1. Ca2 Fe2 O5 in #69: r2SCAN+U E_f -2.4 eV per atom; vs measured: Ca2 Fe2 O5 (Pnma): formation enthalpy = -2133.8 kJ/mol (298 K)
2. As2 Na8 Te1 in #71: HSE computed bandgap 1.0 eV